α-cristobalite SiO2(101) with 4.9 F atoms per nm², ligand transfer F* + SiHCl(CH3)2 → H* + SiFCl(CH3)2, which hands H to a top Si atom (originally bonded to 3 O and 1 F), cell area 1.63 nm² | RPBE//r2SCAN+rVV10 (remark: not checked against measurements) | E_ads before reaction (negative = bound) 0.18 eV | overall reaction energy, separated reactants to separated products -0.06 eV | reaction energy to the adsorbed products, referenced to the separated reactants, excluding desorption 0.12 eV | desorption energy of the volatile product -0.18 eV